Simulation summary

Within r2SCAN meta-GGA, an O atom (bonded to 2 Ga and 2 Zn; 3.75 Å from the defect) at interstitial H (charge +1; as a hydroxyl; nearest metals In at 2.5 Å, In at 2.7 Å, In at 2.7 Å, Zn at 2.7 Å and Ga at 2.7 Å) in amorphous InGaZnO4 (cooled at 3 K/ps) (remark: such values missed their lab check; a learned potential made the glass) is found to have a ¹⁷O quadrupole coupling C_Q (eQV_zz/h) of -3.06 MHz and an EFG asymmetry parameter η of 0.33.